Task: estimate the LAK ΔSCF on r2SCAN geometries result for a metal with a share of the trapped electrons at interstitial H (charge -1; with two electrons trapped on metals) in a-In–Ga–Zn–O with cation ratio In:Ga:Zn = 1:1:2 (remark: not checked against measurements; a learned potential made the glass; without the cell's charged background, about 0.2 eV higher per unit of positive charge; some sites may ionize in a larger cell; some sites aren't minima in HSE06; most sites include a lasting rearrangement of the glass; most sites are probably less stable than at charge +1).
Answer: core-level Ga 2p binding-energy shift (relative to its element's mean in the defect-free film, mean over 8 sites where that is Ga) -0.62 eV, core-level Ga 2p binding-energy shift (relative to its element's mean in the defect-free film, lowest of 8 sites where that is Ga) -0.75 eV and core-level Ga 2p binding-energy shift (relative to its element's mean in the defect-free film, highest of 8 sites where that is Ga) -0.54 eV

Q: What does LAK ΔSCF on r2SCAN geometries give for a Ga atom (with a share of the trapped electrons; neighbours O at 1.86, 1.89 and 1.91 Å; nearest metal Ga at 2.40 Å; 1.43 Å from the defect) at an O vacancy with one H 2.2 Å away (charge -1; as H on metal; the missing O was bonded to 2 Ga and 1 Zn; the metals nearest to the vacant site are Ga at 1.4 Å, Ga at 1.6 Å, Zn at 2.4 Å, Ga at 2.7 Å and Zn at 3.1 Å) in amorphous GaZnO_x (Ga/Zn = 5/1) (remark: not checked against measurements; a learned potential made the glass; metals trap two of the electrons; without the cell's charged background, about 0.2 eV higher per unit of positive charge)?
A: The core-level Ga 2p binding-energy shift (relative to its element's mean in the defect-free film) is -0.59 eV.